Simulation summary

| Formula | System | Functional | Remark | C_Q(¹⁷O) [MHz] | Asymmetry parameter η of the electric field gradient tensor |
|---|---|---|---|---|---|
| indium zinc oxide (amorphous, 2 In per 1 Zn) | O atom (bonded to 2 In and 1 Zn; to 2 In and 2 Zn without the defect; 2.88 Å from the defect) at interstitial H (charge +1; as a hydroxyl; nearest metals In at 2.6 Å, In at 2.6 Å, In at 2.7 Å, Zn at 2.8 Å and Zn at 2.9 Å) | r²SCAN | such values missed their lab check; a learned potential made the glass | 3.67 | 0.44 |
| indium gallium oxide (amorphous, 1 In per 2 Ga) | O atom (bonded to 1 In and 2 Ga; 3.74 Å from the defect) at interstitial H (charge -1; as H on metal; nearest metals Ga at 1.7 Å, In at 1.9 Å, In at 2.4 Å, Ga at 2.9 Å and Ga at 3.4 Å) | r²SCAN | such values missed their lab check; a learned potential made the glass; usually not the lowest form at this charge | -4.78 | 0.67 |